Formula & Space group & System & Functional & E_form [eV per atom] & measured \\
\hline
K₃SbTe₃ & #198 & - & r2SCAN+rVV10 & -0.94 & - \\
CuGa₈Sc₂ & #123 & - & BEEF-vdW & -0.34 & - \\
PrFeGe2O7 & P21/c & - & r2SCAN+U & -2.33 & - \\
BiLa₃O₇ & #63 & - & r2SCANh & -2.94 & - \\
PdPt₁₅Si₂₄ & #156 & - & r²SCAN & -0.52 & - \\
La17Sn6MoO36 & P1 & - & r²SCAN & -3.03 & - \\
CdAlSbTe & R3m & - & r2SCAN+rVV10 & -0.36 & - \\
Al₄GdMn & #63 & - & r²SCAN & -0.32 & - \\
NiSr₃Zn₂ & #62 & - & r²SCAN & -0.14 & - \\
Cu2CdGeSeS3 & Cm & - & r²SCAN & -0.49 & - \\
Ni₂Sn₂Th & #129 & - & r²SCAN & -0.53 & - \\
As₄Ca₃Ni₃O₁₆ & #14 & - & r2SCAN+U & -1.97 & - \\
RhRu₅ & #8 & - & GGA-PBEsol & 0.00 & - \\
Al₆BeN₁₂Zr₂₄ & #38 & spin polarisation off & r²SCAN & -1.18 & - \\
AuGa₂Zr & #123 & - & r2SCAN+rVV10 & -0.57 & - \\
C₃Hf₈N₄ & #12 & - & r²SCAN & -1.53 & - \\
CaNi₂Zn₃ & #191 & - & r2SCAN+rVV10 & -0.28 & - \\
Cd₃Hg₈Te₁₂Ti & #1 & - & r2SCAN+rVV10 & -0.27 & - \\
ScSiTe₃ & #11 & - & r2SCAN+rVV10 & -0.62 & - \\
CdGeP₂ chalcopyrite & - & - & HSE06 & -0.16 & formation enthalpy -97.2 kJ/mol \\
Al₂Te₆Zn₃ & #1 & - & r2SCAN+rVV10 & -0.52 & - \\
GeNSc₂ & #194 & - & r²SCAN & -1.44 & - \\
BaCl₆Cs₄ & #167 & - & r2SCAN+rVV10 & -2.48 & - \\
K3GdBr6 & C2 & - & r2SCAN+rVV10 & -2.02 & - \\
Rb2Li2ZrSe4 & C222 & - & r2SCAN+rVV10 & -1.50 & - \\
Ag₁₆O₃₂Si₇SnZn₈ & #1 & - & r2SCANh & -1.55 & - \\
Pb₄PdRh & #97 & - & GGA-PBEsol & -0.14 & - \\
CuSc₅Se₄ & #87 & - & r2SCAN+rVV10 & -1.51 & - \\
AlMoO₃ & #11 & - & r2SCAN+U+rVV10 & -2.57 & - \\
Ge₃NbTa₄ & #140 & - & r²SCAN & -0.44 & - \\
La₄O₄Se₃ & #38 & - & r²SCAN & -3.14 & - \\
AlLi₆Sr₂ & #12 & - & r2SCAN+rVV10 & -0.04 & - \\